DFT results

orthorhombic Ca2Mg2OF6 in Pmmn
functional: DFT-PBEsol
ΔHf: -3.53 eV atom⁻¹

hexagonal HfRhGe in P-62m
functional: DFT-r2SCAN
ΔHf: -0.94 eV atom⁻¹